formula; symmetry; observed; theory; result
Co3Au; P3, #143; -; r2SCAN; net moment 1.38 μB/atom
LaPdSb; F-43m, #216; -; r2SCAN, for one domain at 0 K; size of the longitudinal piezoelectric coefficient d along c 0.0 pC/N
Cr2Pt4Si; I4/mmm, #139; -; r2SCAN; volume 15.0 Å³/atom
TeO2; Fm-3m, #225; TeO2 (P41212): density 5.9 g/cm³; r2SCAN+D4; density 7.04 g/cm³
LiBe2AlO4; R-3m, #166; -; HSE06; calculated least direct gap 9.01 eV
CaAl2TaS6; P-1, #2; -; r2SCAN; "largest atomic moment 0.36 μB; magnetisation 0.00 T; size of the spin polarisation at Fermi level 0.00 %; lead of parallel spins over the best other order -6 meV per magnetic atom"
CoRuO2(BO3); P2_12_12_1, #19; -; r2SCAN+U; volume 9.8 Å³/atom
CoSnF7; P2_1, #4; -; r2SCAN+U+rVV10; volume 11.8 Å³/atom
LaAl2; Cmmm, #65; LaAl2 (Fd-3m): formation enthalpy -36.1 kcal/mol (298 K); r2SCAN; energy of formation -0.51 eV/atom
HgCoS2; R3m, #160; -; r2SCAN; "shear modulus 22 GPa; Young's modulus 58 GPa"
BaNiC; P4_322, #95; -; r2SCAN; "density 4.93 g/cm³; energy above competing phases -8 meV/atom; cohesive energy 4.90 eV/atom; states at Fermi level 0.44 per eV per atom"
Mo2CoSn; Pnma, #62; -; r2SCAN; energy of formation 0.09 eV/atom